Computed values

MnVS4 [C2/m] by r2SCAN+rVV10 -> Bader volume averaged over Mn sites 8.9 Å3, Bader volume averaged over V sites 8.8 Å3, Bader volume averaged over S sites 22.4 Å3
Y$_{2}$AuSn$_{3}$ [Fmmm] by DFT-r2SCAN -> V/N 25.7 Å3/atom